[PBE] cadmium dolomite (Mg0.5Cd0.5CO3), +1.8% shear strain between [1-100] and [0001]: lowest q = 0 optical phonon frequency ν_opt (minus sign if imaginary) = 129.7 cm-1, ⟨ε∞⟩ = 3.066, mean long-wavelength refractive index = 1.751
[PET-MAD-S 1.6 (machine-learned potential)] NiCoSi4 in P4/mmm, No. 123, -1% biaxial strain in the (001) plane: lowest q = 0 optical phonon frequency ν_opt (minus sign if imaginary) = 202.5 cm-1